Calculated properties

## half-monolayer (2×1) phase of O in triply coordinated sites on Mo(110), C atom (bonded to H and 2 C) of intact adsorbed acetylacetone (enol), areal coverage of 0.89 per square nanometer
PBEsol ΔSCF on r2SCAN+rVV10 geometries results
remark: not checked against measurements; at best metastable, as a reacted form is lower
core-level C 1s binding-energy shift (relative to C bonded to H and 2 C in gaseous Hacac, after adding the adsorbate-free surface's work function): -0.74 eV

## hydroxylated monoclinic HfO2(-111), with 2.3 terminal OH and 2.3 bridging OH per nm², C atom (bonded to 3 H and C; one of 2 alike) of intact adsorbed iPrOH, coverage 0.76 per nm²
r2SCAN ΔSCF on r2SCAN+rVV10 geometries results
remark: not checked against measurements
core-level C 1s binding-energy shift (relative to C bonded to 3 H and C in gaseous iPrOH): -0.54 eV
initial-state part of the C 1s shift (relative to C bonded to 3 H and C in gaseous iPrOH): 0.49 eV
final-state (screening) part of the C 1s shift (relative to C bonded to 3 H and C in gaseous iPrOH): -1.03 eV

## amorphous Al₂O₃ with a surface OH density of 7.2 nm⁻², C atom (bonded to H and 2 C; one of 5 alike) of intact adsorbed benzaldehyde, areal coverage of 0.90 per square nanometer
PBEsol ΔSCF on r2SCAN+rVV10 geometries results
remark: not checked against measurements; one small patch, and a learned potential made the glass; the surface is metastable, as it has a lower form; less sure, as electrons probably drifted into a level that the hole pulls down
core-level C 1s binding-energy shift (relative to C bonded to H and 2 C in gaseous benzaldehyde, 1.39 and 1.39 Å from its heavy neighbours): -0.20 eV

## clean GaN(10-10) surface, C atom (in CH3; bonded to 3 H, and to N of the surface) of reacted InMe3 (split into CH3In (on Ga and N), CH3 (on N) and CH3 (on Ga)), areal coverage of 1.01 per square nanometer
r2SCAN ΔSCF on r2SCAN+rVV10 geometries results
remark: not checked against measurements; other products may be lower
C 1s core-electron binding energy shift (ΔCEBE) from C attached to 3 H and one In in gaseous Me3In: 1.38 eV
initial-state part of the C 1s shift (relative to C bonded to 3 H and In in gaseous InMe3): 2.44 eV
final-state (screening) part of the C 1s shift (relative to C bonded to 3 H and In in gaseous InMe3): -1.06 eV

## Ir(111), with a quarter layer of O in fcc hollows (2×2), C atom (in C6H15O3Si; bonded to 3 H and C; 2.7 Å above the adsorbate-free surface's top heavy atom) of reacted Si(OEt)4 (split into C6H15O3Si (on Ir and O) and C2H5O (on Ir)), coverage 0.98 per nm²
PBEsol ΔSCF on r2SCAN+rVV10 geometries results
remark: not checked against measurements; other products may be lower
core-level C 1s binding-energy shift (relative to C bonded to 3 H and C in gaseous Si(OEt)4, after adding the adsorbate-free surface's work function): -0.54 eV

## dried a-SiO₂ with strained, exposed Si atoms and 1.4 free OH groups per nm², C atom (in C3H7Cl2Si; bonded to 3 H and C) of reacted Si(nPr)Cl3 (split into C3H7Cl2Si (on O) and Cl (on Si)), areal coverage of 0.69 per square nanometer
HSE06 ΔSCF on r2SCAN+rVV10 geometries results
remark: not checked against measurements; one small patch, and a learned potential made the glass; the surface is metastable, as it has a lower form; other products may be lower
core-level C 1s binding-energy shift (relative to C bonded to 3 H and C in gaseous Si(nPr)Cl3): -0.34 eV

## clean a-InGaZnO₄ slab, C atom (in C6H18N3Si; bonded to 3 H and N; C-N 1.48 Å) of reacted SiH(NMe2)3 (split into C6H18N3Si (on O and Zn) and H (on Ga)), areal coverage of 0.86 per square nanometer
PBEsol ΔSCF on r2SCAN+rVV10 geometries results
remark: not checked against measurements; one small patch, and a learned potential made the glass; other products may be lower
C 1s CLS (ref.: C bonded to 3 H and N in SiH(NMe2)3 gas): 0.62 eV

## clean AlN(10-10) surface, C atom (bonded to 3 H and N; C-N 1.50 Å; one of 4 alike) of intact adsorbed SiH(NMe2)3, areal coverage of 1.08 per square nanometer
r2SCAN ΔSCF on r2SCAN+rVV10 geometries results
remark: not checked against measurements; at best metastable, as a reacted form is lower
C 1s CLS (ref.: C bonded to 3 H and N in SiH(NMe2)3 gas): 0.31 eV
initial-state C 1s CLS (ref.: C bonded to 3 H and N in gas-phase TDMAS, SiH(NMe2)3): 1.78 eV
final-state (screening) part of the C 1s shift (relative to C bonded to 3 H and N in gaseous SiH(NMe2)3): -1.47 eV

## Si(100)-(2×1) with one OH and one H coadsorbed on each dimer in a non-alternating arrangement along the row, C atom (in C2HF3O2; bonded to 3 F and C) of reacted CF3COOH (inserted into a surface Si-Si bond), areal coverage of 0.85 per square nanometer
HSE06 ΔSCF on r2SCAN+rVV10 geometries results
remark: not checked against measurements; other products may be lower; less sure, as electrons probably drifted into a level that the hole pulls down
C 1s binding energy shift relative to C bonded to 3 F and C in gas-phase CF₃COOH: -2.51 eV

## beta-Si3N4 in P63/m, C on Si's site next to Mg on Si's site, charge 0, atom: C with 3 N at 1.32 to 1.42 Å, part of the defect
PBEsol ΔSCF on r2SCAN geometries results
remark: such values missed their lab check
C 1s XPS chemical shift vs. C on the Si site (q = 0): -1.13 eV

## 4H-silicon carbide in P6₃mc, F–P defect pair (F_C–P_Si), 4H polytype, charge +2, on the C site with 4 Si at 1.89 Å and the Si site with 4 C at 1.89 to 1.90 Å, atom: C with 1 P at 1.87 Å and 3 Si at 1.90 to 1.91 Å, 1.9 Å from the defect
HSE06 ΔSCF on r2SCAN geometries results
remark: such values missed their lab check
C 1s BE shift referenced to the same crystallographic site in the pristine host: 1.26 eV
C 1s binding energy minus its site-averaged value in the defect-free lattice: 1.28 eV

## adsorbate-free Rh (111) facet, C atom (bonded to 2 H, O and C; one of 4 alike) of intact adsorbed Si(OEt)4, areal coverage of 1.01 per square nanometer
RPBE ΔSCF on r2SCAN+rVV10 geometries results
remark: not checked against measurements; the hole is probably overscreened in this small cell
core-level C 1s binding-energy shift (relative to C bonded to 2 H, O and C in gaseous Si(OEt)4, after adding the adsorbate-free surface's work function): -0.30 eV

## nitrided SiO₂ on the (0001) and (000-1) faces of 4H-SiC, C atom (bonded to 2 H at 1.08 to 1.10 Å and 2 Si at 1.94 to 1.98 Å; bonded to the added H; 0.7 Å into the amorphous SiO2 from the interface at the Si face (0001) of 4H-SiC) at interstitial H (charge +1; 1.6 Å into the amorphous SiO2 from the interface at the Si face (0001) of 4H-SiC) in a stack
r2SCAN ΔSCF on HSE06 geometries results
remark: atoms' shifts narrowly missed their lab check; one small model of the interface
E_B(C 1s, with defect) − E_B(C 1s, same atom without defect): 0.45 eV

## bare Ru(0001), C atom (in C2H3O; bonded to 3 H and C) of reacted MeCHO (split into C2H3O (on Ru) and H (on Ru)), coverage 0.99 per nm²
r2SCAN ΔSCF on r2SCAN+rVV10 geometries results
remark: not checked against measurements; other products may be lower
core-level C 1s binding-energy shift (relative to C bonded to 3 H and C in gaseous MeCHO, after adding the adsorbate-free surface's work function): -2.02 eV
initial-state part of the C 1s shift (relative to C bonded to 3 H and C in gaseous MeCHO, after adding the adsorbate-free surface's work function): 0.58 eV
final-state (screening) part of the C 1s shift (relative to C bonded to 3 H and C in gaseous MeCHO, after adding the adsorbate-free surface's work function): -2.60 eV

## bare cubic TaN(100), distorted, C atom (in C2H3O; bonded to O and C, and to Ta of the surface) of reacted acetic acid (split into C2H3O (on Ta) and OH (on Ta)), coverage 0.65 per nm²
RPBE ΔSCF on r2SCAN+rVV10 geometries results
remark: not checked against measurements; the thin slab distorts; the surface is metastable, as it has a lower form; the slab is probably too thin, so it may be 0.4 eV off; other products may be lower
C 1s core-level shift relative to C bonded to 2 O and one C in gas-phase AcOH after adding the work function of the adsorbate-free surface: -7.41 eV

## TiN(111) with a complete O monolayer at the would-be N positions and 1/3 ML of H bound to O, C atom (in C4HF5, which has no bond to the surface; bonded to 2 F and C; one of 2 alike) of reacted hexafluorobutadiene (split into C4HF5 (with H from the slab, with no bond to the surface) and HF (with H from the slab, with no bond to the surface)), areal coverage of 1.08 per square nanometer
PBEsol ΔSCF on r2SCAN+rVV10 geometries results
remark: not checked against measurements; an idealized termination; other products may be lower; a charge-transfer final state, so the main line may lie higher
C 1s core-level shift relative to C bonded to 2 F and one C in gas-phase C₄F₆ after adding the work function of the adsorbate-free surface: -3.92 eV

## bare NiSi (010) substrate (Pnma axes, b < a, c), C atom (in CO; bonded to O, and to Ni of the surface) of reacted Ni(CO)4 (split into C3NiO3 (on Ni and Si) and CO (on Ni)), areal coverage of 0.89 per square nanometer
RPBE ΔSCF on r2SCAN+rVV10 geometries results
remark: not checked against measurements; the thin slab distorts; the surface is metastable, as it has a lower form; other products may be lower
ΔBE(C 1s) vs. C bonded to O and Ni in Ni(CO)₄(g), bare-surface work function added: -3.11 eV

## bare RuAl(110), C atom (bonded to H, O and 2 C) of intact adsorbed iPrOH, coverage 1.00 per nm²
RPBE ΔSCF on r2SCAN+rVV10 geometries results
remark: not checked against measurements
core-level C 1s binding-energy shift (relative to C bonded to H, O and 2 C in gaseous iPrOH, after adding the adsorbate-free surface's work function): -0.85 eV

## clean NiAl(110) surface, C atom (in CH3; bonded to 3 H, and to Al and 2 Ni of the surface) of reacted GaMe3 (split into C2H6Ga (on Ni) and CH3 (on Al and Ni)), areal coverage of 1.08 per square nanometer
PBEsol ΔSCF on r2SCAN+rVV10 geometries results
remark: not checked against measurements; other products may be lower
C 1s core-electron binding energy shift (ΔCEBE) from C attached to 3 H and one Ga in gaseous Me3Ga, with the substrate's pre-adsorption work function φ added: -0.68 eV

## diamond (carbon), O interstitial defect, charge 0, atom: C with 1 O at 1.27 Å and 3 C at 1.48 to 1.54 Å, 1.3 Å from the defect
PBEsol ΔSCF on r2SCAN geometries results
remark: such values missed their lab check
C 1s core-level binding energy shift from the defect-free crystal: 0.69 eV

## clean Si-Co-Si trilayer-terminated CoSi₂(111), C atom (in C4H10Ga; bonded to 3 H and C; one of 2 alike) of reacted GaEt3 (split into C4H10Ga (on Co and Si) and C2H5 (on Si)), areal coverage of 0.91 per square nanometer
PBEsol ΔSCF on r2SCAN+rVV10 geometries results
remark: not checked against measurements; other products may be lower
C 1s core-electron binding energy shift (ΔCEBE) from C bonded to 3 H and C in an isolated GaEt3 molecule, with the adsorbate-free slab's work function added: -1.09 eV

## hydroxylated monoclinic ZrO2(-111), with 4.5 bridging OH per nm², C atom (in C4H9S; bonded to 3 H and C) of reacted BuSH (split into C4H9S (on Zr) and H (on O)), coverage 0.75 per nm²
r2SCAN ΔSCF on r2SCAN+rVV10 geometries results
remark: not checked against measurements; other products may be lower
core-level C 1s binding-energy shift (relative to C bonded to 3 H and C in gaseous BuSH): -1.49 eV
initial-state part of the C 1s shift (relative to C bonded to 3 H and C in gaseous BuSH): -0.39 eV
final-state (screening) part of the C 1s shift (relative to C bonded to 3 H and C in gaseous BuSH): -1.10 eV

## bare C54-TiSi2(001), C atom (bonded to H and 2 C, and to Si of the surface) of intact adsorbed pyrrole, coverage 0.64 per nm²
r2SCAN ΔSCF on r2SCAN+rVV10 geometries results
remark: not checked against measurements; the thin slab distorts; the surface is metastable, as it has a lower form
core-level C 1s binding-energy shift (relative to C bonded to H and 2 C in gaseous pyrrole, after adding the adsorbate-free surface's work function): -1.53 eV
initial-state part of the C 1s shift (relative to C bonded to H and 2 C in gaseous pyrrole, after adding the adsorbate-free surface's work function): 1.31 eV
final-state (screening) part of the C 1s shift (relative to C bonded to H and 2 C in gaseous pyrrole, after adding the adsorbate-free surface's work function): -2.84 eV